Calculated properties

VIr3 in P63/mmc, (10-10) surface, 9.4 Å film by GGA-PBEsol => workfunction 5.3 eV
Ba₄GaTaO₈ in Cmmm, No. 65, Rb_Ba (site 1 of 2), 8.33% Rb by BEEF-vdW => total spin magnetic moment of the cell 0.999 μ_B, largest atomic spin magnetic moment 0.150 μ_B
Cd2SeTe in P4/nmm, (100) surface, 8.3 Å film by r2SCAN+D4 => CBM depth below vacuum 3.7 eV
Nb₂VWC₃ in R3m, No. 160 by r2SCAN+SOC (remark: doubtful: it includes the strain energy of another functional's geometry) => ΔHf -0.4 eV/atom